{"compound": "the reaction MoCp(CO)2(NO)* → MoCp(CO)(NO)* + CO* on Mo(321)", "method": "harmonic transition-state theory on optB88-vdW//rev-vdW-DF2", "remark": "the same calculation in rev-vdW-DF2 missed its lab check on barriers; the barrier may be too low, as DFT didn't follow the whole path; it probably has a faster way to split", "decadic logarithm of the forward rate coefficient in s⁻¹ at 200 °C": 8.0, "decadic logarithm of the forward rate coefficient in s⁻¹ at 300 °C": 8.9, "decadic logarithm of the forward rate coefficient in s⁻¹ at 400 °C": 9.6, "log10 of the reverse rate constant in s⁻¹ at 300 °C, per site at unit coverages": 6.4, "log10 of the probability of reaction per surface impingement from the gas at 300 °C": 0.0}
{"compound": "the reaction cyclo[C(C(C)(CH2))CHCHC(CO)CHCH]* → cyclo[C(CC)CHCHC(CO)CHCH]* + CH2* on Ru(10-11)", "method": "harmonic transition-state theory on r²SCAN+rVV10//rev-vdW-DF2", "remark": "the same calculation in rev-vdW-DF2 missed its lab check on barriers", "decadic logarithm of the forward rate coefficient in s⁻¹ at 200 °C": 3.4, "decadic logarithm of the forward rate coefficient in s⁻¹ at 300 °C": 5.2, "decadic logarithm of the forward rate coefficient in s⁻¹ at 400 °C": 6.4, "log10 of the reverse rate constant in s⁻¹ at 300 °C, per site at unit coverages": 4.3}
{"compound": "reaction H2* + Cl* → HCl* + H* on Rh(111) precovered with 6.0 I per nm²", "system": "slab cell with a surface area of 1.01 nm²", "method": "harmonic transition-state theory on r²SCAN+rVV10//rev-vdW-DF2", "remark": "the same calculation in rev-vdW-DF2 missed its lab check on clean surfaces' barriers; DFT didn't follow the whole path; the slab's lower magnetic state isn't used", "log₁₀(k1/s⁻¹), forward step, per site with θ = 1 for each adsorbed reactant, T = 200 °C": -0.9, "log₁₀(k1/s⁻¹), forward step, per site with θ = 1 for each adsorbed reactant, T = 300 °C": 1.4, "log₁₀(k1/s⁻¹), forward step, per site with θ = 1 for each adsorbed reactant, T = 400 °C": 3.1, "log10 of the reverse rate constant in s⁻¹ at 300 °C, per site at unit coverages": 4.9}
{"compound": "reaction H2O* + O* → 2 OH* on Si-terminated hexagonal MoSi2(10-11)", "method": "harmonic transition-state theory on RPBE//rev-vdW-DF2", "log₁₀(k1/s⁻¹), forward step, per site with θ = 1 for each adsorbed reactant, T = 200 °C": 10.0, "log₁₀(k1/s⁻¹), forward step, per site with θ = 1 for each adsorbed reactant, T = 300 °C": 10.4, "log₁₀(k1/s⁻¹), forward step, per site with θ = 1 for each adsorbed reactant, T = 400 °C": 10.6, "log10 of the reverse rate constant in s⁻¹ at 300 °C, per site at unit coverages": 5.3}